{"formula": "gas-phase electron-impact dissociative ionization SnF2Cl + e⁻ → F⁺ + SnFCl + 2e⁻", "xc": "r2SCAN-D4//ωB97X-D3(BJ)", "remark": "not checked against measurements", "thermochemical onset at 0 K [eV]": 20.46}
{"formula": "β-N4Si3", "sg": "P6_3/m", "case": "Ti-on-Si substitution, neutral", "xc": "r²SCAN", "on-site IFC of Ti (softest axis) [eV/Å²]": 27.7, "on-site force constant of Ti along the intermediate principal axis [eV/Å²]": 32.6, "on-site force constant of Ti along the stiffest direction [eV/Å²]": 39.0}
{"formula": "an O vacancy holding two H in amorphous InGaZnO4 of low density (5.53 g/cm³)", "case": "8 sampled sites that can trap electrons, Fermi level at the conduction band minimum", "xc": "HSE", "remark": "a learned potential made the glass; not checked against measurements", "proportion of sites with a stable charge of +2 [%]": 100}
{"formula": "MoI4/(CH3)3CNH2 thermal ALD process for Mo on Mo(110)", "case": "doses: 10 Pa for 2 s then 100 Pa for 10 s, with 5 s purges", "xc": "a mean-field microkinetic model on optB88-vdW//rev-vdW-DF2 (worse than guessing on published processes)", "remark": "this model missed its lab check; no growth of Mo; that may be false, as this functional puts deposition too far uphill", "net growth per cycle (GPC) of Mo at 100 °C [atoms/nm²]": 0.00, "net growth per cycle (GPC) of Mo at 200 °C [atoms/nm²]": 0.0077}
{"formula": "monoclinic HfO2", "sg": "P21/c", "case": "Nb on Hf's site, charge +1", "xc": "GGA-PBEsol", "on-site IFC of Nb (softest axis) [eV/Å²]": 27.1, "on-site force constant of Nb along the intermediate principal axis [eV/Å²]": 27.5, "on-site force constant of Nb along the stiffest direction [eV/Å²]": 29.2}
{"formula": "α-Al2O3", "sg": "R-3c", "case": "Sb on Al's site, net spin 0 μB at charge +2 and 1 μB at charge +1", "xc": "DD-r2SCAN", "remark": "one charge is never the lowest (negative U); from an extrapolated curve; such barriers missed their lab check, and real ones can be far lower", "Eb,n (classical, CC diagram, q = +2 before capture) [eV]": 0.82}
{"formula": "CSi", "sg": "P6_3mc", "case": "shear displacement of 1/3[1-100] across the (0001) slip plane, 6H polytype, in the glide set, with 2×10²⁰ free holes per cm³", "xc": "r²SCAN", "magnitude of the slip displacement vector [Å]": 1.777}
{"formula": "α-quartz SiO2(0001) with 9.7 geminal silanols per nm²", "case": "etch step (*O)2SiF2 + HF(g) → (*O)SiF3 + *OH (HF breaking the Si-O back bond, with a neighbouring group of the surface as the proton's relay), 1.44 nm² cell", "xc": "HSE06-D3(BJ)//r2SCAN+rVV10", "remark": "r2SCAN+rVV10 missed its lab check on barriers; a higher saddle may lie on the way; the saddle covers only a later part of the step", "Ea from the adsorbed state [eV]": 1.18, "transition-state energy vs. reactants at infinite separation [eV]": 0.66}
{"formula": "amorphous In-Zn mixed oxide with a molar In-to-Zn ratio of 1:1", "case": "O atom (bonded to 3 In and 1 Zn at 1.92 to 2.26 Å), defect-free, quenched sample 4", "xc": "r2SCAN with semicore states", "remark": "such values missed their lab check; a learned potential made the glass; the sign means little, as η is near 1", "¹⁷O quadrupole coupling C_Q (eQV_zz/h) [MHz]": -1.72}
{"formula": "the reaction Al(CH3CH(CH3)O)(CH3)2* → Al(CH3)2* + CH3CH(CH3)O* on Al-terminated Al3Ti(110)", "xc": "harmonic transition-state theory on rev-vdW-DF2", "remark": "this method missed its lab check on barriers; only an estimate, as no saddle converged; a reactant or product has no intact minimum", "300 °C reverse rate constant per site at unit coverages, log10(k/s⁻¹)": 10.5}
{"formula": "O3/m-ZrO2(-111) (clean surface)", "case": "coverage 0.75 per nm², intact", "xc": "r2SCAN+rVV10", "net Bader charge of the adsorbate [e]": -0.75, "E_vac(after adsorption) − E_vac(before adsorption) [eV]": 0.10}
{"formula": "AsGa", "sg": "F-43m", "case": "manganese on the gallium sublattice at the Ga-core 90° Shockley partial dislocation, Burgers vector 1/6⟨112⟩, line along ⟨110⟩, glide plane (111), core structure: glide set, with the double-period reconstruction, one defect per 16.0 Å of line", "xc": "r²SCAN", "shortest interatomic distance to Mn at the core in charge state +1 [Å]": 2.52, "Löwdin Q(Mn), core site, charge state +1 [e]": 1.09, "Hirshfeld magnetic moment of Mn at the dislocation core in charge state +1 [μ_B]": 4.38, "separation between the most favourable binding site and the centre of the dislocation core in charge state +1 [Å]": 1.0, "excess Voronoi volume of its most stable site in the clean dislocation core, for charge state +1 [%]": 0.2}